{"formula": "Zr2PtCo3Si4", "sg": "P-4m2", "xc": "AM05", "formation enthalpy [eV/atom]": -0.9}
{"formula": "YMnC", "sg": "P42/mmc", "xc": "r²SCAN+rVV10", "remark": "not the ground state", "formation enthalpy [eV/atom]": -0.4}
{"formula": "TiVMoGa4", "sg": "I-4m2", "xc": "MS0", "remark": "doubtful: it includes the strain energy of another functional's geometry", "formation enthalpy [eV/atom]": -0.3}
{"formula": "Rb2WBr6", "sg": "Fm-3m", "xc": "DFT-r2SCAN", "formation enthalpy [eV/atom]": -1.3, "experiment": "formation enthalpy -1106 kJ/mol (single crystal, 298 K)"}
{"formula": "Mn2Rh3P", "sg": "P-3m1", "xc": "vdW-DF-C09", "formation enthalpy [eV/atom]": -0.2}
{"formula": "Sc2TiInO6", "sg": "R3", "xc": "DFT-r2SCAN", "formation enthalpy [eV/atom]": -3.1}
{"formula": "Ag2CaGe", "sg": "Fm-3m", "xc": "DFT-PBEsol", "formation enthalpy [eV/atom]": -0.2}
{"formula": "Cr5PtPdNi3", "sg": "Amm2", "xc": "PET-OMat-S (machine-learned potential)", "formation enthalpy [eV/atom]": 0.0}
{"formula": "RePt5", "sg": "P-62m", "xc": "DFT-PBEsol", "formation enthalpy [eV/atom]": 0.0}
{"formula": "CeIrAl4Ga2", "sg": "P4/mmm", "xc": "DFT-r2SCAN", "remark": "doubtful: a missing or small moment may come from starting with too little spin, or none", "formation enthalpy [eV/atom]": -0.7}
{"formula": "MnAsSiO", "sg": "Pmma", "xc": "DFT-PBEsol", "remark": "not the ground state; doubtful", "formation enthalpy [eV/atom]": -0.5}
{"formula": "PtAgCuAl", "sg": "Pmmm", "xc": "DFT (LDA)", "formation enthalpy [eV/atom]": -0.4}
{"formula": "LiIBr2", "sg": "P63/mmc", "xc": "DFT-PBEsol", "formation enthalpy [eV/atom]": -1.0}
{"formula": "Zr6SiSb2", "sg": "P-62m", "xc": "PET-OMAD-S (machine-learned potential)", "formation enthalpy [eV/atom]": -0.8}
{"formula": "cubic Heusler Mn3Ge", "xc": "RPA@PBEsol", "remark": "doubtful: it includes the strain energy of another functional's geometry", "formation enthalpy [eV/atom]": -0.2}
{"formula": "Cs3KAg2P2", "sg": "Pm", "xc": "DFT-PBEsol", "formation enthalpy [eV/atom]": -0.3}